DFT results

Crystal; Space group; Case; Functional; Remark; Result
Na2O2; #194; H_i; the study of a defect (r²SCAN, against HSE06's band edges); -; mid-gap defect formation energy in the most favourable chemical-potential limit 0.21 eV
SrRh2; Fd-3m; -; r2SCAN; -; mean atomic volume 19.0 A^3/atom
PbBr4; #2; -; r²SCAN+rVV10; -; mean atomic volume 33.1 A^3/atom
PtYCa2; #14; -; r2SCAN; -; "density 4.89 g/cm³; cohesive energy Ec 4.16 eV atom⁻¹; density of states at the Fermi energy 0.881 per eV per atom"
Pd3Au overlayer on Ru(0001) with an interlayer of Ir; -; -; RPBE; -; "d-band centre position Ed -2.28 eV; E_exch with layer 2 (minimum) 1.24 eV; height of OH above the scaling line 0.10 eV"
Cd3Zn3B4O12; #146; -; r2SCAN; -; magnetic moment per atom 0.00 Bohr magnetons per atom
D022 Ga3Hf; -; -; r2SCAN; -; magnetic moment per atom 0.00 Bohr magnetons per atom
B33 NiZr; -; (111) facet, NM calculation; r2SCAN; -; surface energy σ 1.82 J/m^2
InAs with 47% GaAs, doped with 10^19.3 cm⁻³ Be, grown at 500 °C with anion share 0.6; -; -; r²SCAN; -; "log₁₀ of the hole density in cm⁻³ 19.30; log10 of the solid solubility limit in atoms/cm³ 19.71; chemical potential excess over saturation -0.136 eV"
CsBaAs; F-43m; (110) surface; r²SCAN+rVV10; -; surface energy σ 0.30 J/m^2
HfSiAs; #129; -; r2SCAN; -; mean atomic volume 17.7 A^3/atom
GaAs (dopant: Zn, doping density: 10^18.24/cm³, growth: 420 °C at anion share 0.6); -; -; r²SCAN; an upper limit; common logarithm of the compensating charge per cubic centimetre 12
Er2(C2O4)(HPO3)2·4H2O; #2; -; r2SCAN; -; formation enthalpy -1.81 eV atom⁻¹
AuRaSb; #194; -; r²SCAN+rVV10; -; mean atomic volume 32.5 A^3/atom
Ir2CsB2; #139; (001) facet; r2SCAN; -; surface energy σ 0.30 J/m^2
Ba3ZnON2; P4/mmm; (110) surface; r²SCAN+rVV10; -; "electron affinity (semilocal DFT) 2.14 eV; semi-local DFT ionization potential (IP) 2.73 eV"